FeGe2O7Pr (P2_1/c) by r²SCAN+U -> density 5.37 g/cm³, energy above competing phases -3 meV/atom
titanium tribromide (TiBr3) (Fddd) by r²SCAN+rVV10 -> density 4.26 g/cm³, energy above competing phases 7 meV/atom, cohesive energy 3.77 eV/atom; vs measured: TiBr3 (phase not stated): cohesive energy 3.41 eV per atom (heats of formation); TiBr3 (rhombohedral, R-3): density 4.24 g/cm³ (X-ray diffraction)
AlCLi (P4/nmm), non-spin-polarized by r²SCAN -> density 2.34 g/cm³, cohesive energy 4.44 eV/atom
barium platinate (BaPtO3) (P6_3/mmc) by r²SCAN -> density 8.25 g/cm³, energy above competing phases 43 meV/atom, cohesive energy 4.94 eV/atom
Ni6Si2Tm3 (Im-3m) by r²SCAN -> density 9.47 g/cm³, energy above competing phases -16 meV/atom, states at Fermi level 0.24 per eV per atom
D019 lanthanum trialuminide by r²SCAN -> density 4.07 g/cm³, energy above competing phases -29 meV/atom, cohesive energy 4.16 eV/atom, states at Fermi level 0.34 per eV per atom; vs measured: density 4.12 g/cm³ (X-ray density)
Mn2FeGe3 (Cmmm) by r²SCAN -> density 7.14 g/cm³, energy above competing phases 54 meV/atom, cohesive energy 3.87 eV/atom, states at Fermi level 0.38 per eV per atom
Ge3LiN5Zn (P2_1) by r²SCAN -> density 5.36 g/cm³, energy above competing phases 41 meV/atom, cohesive energy 4.23 eV/atom